Simulation summary

ScNi6C2Te2 (space group #6) by LDA → ΔHf 0.0 eV per atom
AgCu (space group #129) by r²SCAN → ΔHf 0.1 eV per atom
Ru2Fe4Co5Ni (space group #139) by r²SCAN (remark: doubtful: it includes the strain energy of another functional's geometry) → ΔHf 0.1 eV per atom
ordered InTe0.5Se0.5 (space group #160) by PBE+D3 (remark: doubtful: it includes the strain energy of another functional's geometry) → ΔHf -0.4 eV per atom
niobium phosphide (space group #109) by MACE-MPA-0+D3(BJ) (machine-learned potential) → ΔHf -1.1 eV per atom
MoCo2B4 (space group #71) by PBEsol → ΔHf -0.5 eV per atom
ordered Hf0.5Zr0.5TaNbN3 (space group #8) by r²SCAN (remark: doubtful: it includes the strain energy of another functional's geometry) → ΔHf -1.5 eV per atom
Ta4NbMo3C6 (space group Pm) by PBEsol → ΔHf -0.4 eV per atom
TaTi3Zn2Si2 (space group #42) by PBEsol → ΔHf -0.4 eV per atom
Ta6C2N (space group #149) by r²SCAN → ΔHf -0.8 eV per atom
In2Ga3As4Sb (space group Cm) by RPBE (remark: doubtful: it includes the strain energy of another functional's geometry) → ΔHf -0.2 eV per atom
Al4PAs3 (space group Pmm2) by PBE → ΔHf -0.5 eV per atom